First-principles data

crystal; system; theory; remark; result
uncovered (0001) face of ruthenium; "C atom (bonded to H and 2 C, and to 3 Ru of the surface; one of 2 alike) of intact adsorbed MgCp2, coverage 0.99 × 10¹⁴ cm⁻²"; RPBE ΔSCF on r2SCAN+rVV10 geometries; "its lab check passed, but had no case like this; partly dissociated, with a bond stretched by over 18%"; Fermi-referenced C 1s XPS binding energy calibrated to a single measured peak 284.93 eV
amorphous TiO₂ with 4.1 OH/nm²; "bis(ethylcyclopentadienyl)ruthenium adsorbed on a full inhibitor layer of acetylacetone (enol) (bound by Hacac + OH* → C5H7O2* + H2O; 2.0 per nm²), less one molecule per cell,, in-plane cell area 1.46 nm²"; transition-state theory on HSE06-D3(BJ)//r2SCAN+rVV10; "not checked against measurements; one patch of a glass that a learned potential made; with estimated vibrations"; "activation energy for molecular desorption from the Arrhenius equation at 250 °C 1.05 eV; log10(k_des/s⁻¹) for molecular desorption at 150 °C 5.7; log10(k_des/s⁻¹) for molecular desorption at 250 °C 8.1; log10(k_des/s⁻¹) for molecular desorption at 350 °C 9.8"
SiFN(CH₃)₂ adspecies on the Si termination of NiSi₂(111); -; rev-vdW-DF2; -; "shortest N-Si distance (adsorbate N, surface Si) 1.99 Å; shortest adsorbate-surface Si-Si bond length 2.39 Å; shortest Si-Ni distance (adsorbate Si, surface Ni) 2.48 Å; d_C–N of the adsorbed species 1.49 Å; d_N–Si of the adsorbed species 1.90 Å; d_Si–F of the adsorbed species 1.64 Å"
Al(EtCp)Cl2 adsorbed on Al/Ir-terminated IrAl(110); -; detailed balance with unit sticking on r2SCAN+rVV10//rev-vdW-DF2; the same calculation in rev-vdW-DF2 missed its lab check on binding energies; "log10 k_des (s⁻¹) at 200 °C -18.7; log10 k_des (s⁻¹) at 300 °C -12.0; log10 k_des (s⁻¹) at 400 °C -7.4"
a free-standing (100) film of 8 cation layers cut from tetragonal (P42/nmc) HfO2; indexed on a 3.6 × 3.6 × 5.2 Å cell, with 1 × (O replaced by 2 F) on each face per 37 Å² cell; HSE06 on r2SCAN+rVV10 geometries; "not checked against measurements; it may have no barrier to the lower form; only metastable; the k-mesh can miss a band edge"; "ionisation potential referenced to the higher of the two faces' vacuum levels 9.78 eV; ionisation energy I measured to the lower of the slab's two vacuum levels 9.13 eV; E_vac − E_CBM at the surface with the higher vacuum level 3.96 eV; electron affinity of the surface with the lower vacuum level 3.31 eV; computed bandgap energy (counting any surface states) 5.82 eV"
gas-phase insertion pathway from SnCl₄ + SiF₂ to Sn(SiClF₂)Cl₃; -; transition-state theory with Eckart tunneling on PW6B95-D3(BJ)//ωB97X-D3(BJ); "the same calculation in ωB97M-V missed its lab check on rates; may be far slower at low pressure"; "common logarithm of the high-pressure limiting rate coefficient in cm³ molecule⁻¹ s⁻¹ at 100 °C -15.1; common logarithm of the high-pressure limiting rate coefficient in cm³ molecule⁻¹ s⁻¹ at 200 °C -14.9; common logarithm of the high-pressure limiting rate coefficient in cm³ molecule⁻¹ s⁻¹ at 300 °C -14.7; common logarithm of the high-pressure limiting rate coefficient in cm³ molecule⁻¹ s⁻¹ at 400 °C -14.6"
Ge(110), with one H on each top Ge atom; etch step (*Ge)(*GeH)2GeH + HF(g) → (*Ge)(*GeH)2GeF + H2(g) (HF replacing H), 1.36 nm² cell; HSE06-D3(BJ)//r2SCAN+rVV10 with a CCSD(T) cluster correction; r2SCAN+rVV10 missed its lab check on barriers; "activation barrier relative to the adsorbed reactants 1.81 eV; ΔE‡ measured from the separated reactants 1.72 eV; transition-state energy relative to the adsorbed products 2.02 eV"
H interstitial in an amorphous SiO₂ stack sandwiched between TiN(001) electrodes, with 1.7 more O atoms per nm²; interface 1, 2.0 Å from the electrode's surface plane, 8.6×10¹³ /cm²; PBEsol; "one site in one model; not checked against measurements"; E^f at EF of the metal electrode, vs. H₂ molecules -0.34 eV